First-principles data

When cotunnite HfO2 [Pnma] (-1% uniaxial strain along [010]) is calculated with vdW-DF-cx, the calculated band gap is 3.25 eV. Measurements on unstrained HfO2 (phase not stated) find a band gap of 5.68 eV (approximate value).
We ran HISS+SOC on BaSr$_{3}$Al$_{8}$ [P3m1, trigonal] and found that its calculated band gap is 0.00 eV.